DFT-r2SCAN run on ThAu2Si2 (space group I4/mmm, no. 139) finished: formation energy = -0.57 eV per atom
DFT-r2SCAN run on Ba2La2Cu4O9 (space group P4mm, no. 99) finished: volume = 14.1 Å³ per atom
DFT-PBE run on Gd2Pt17 (space group P-6m2, no. 187) finished: density = 17.60 g/cm³, energy above competing phases = 40 meV/atom, cohesive energy = 5.74 eV/atom, states at Fermi level = 0.81 per eV per atom
DFT-PBE run on LiCaP (space group Pnma, no. 62) finished: formation energy = -1.06 eV per atom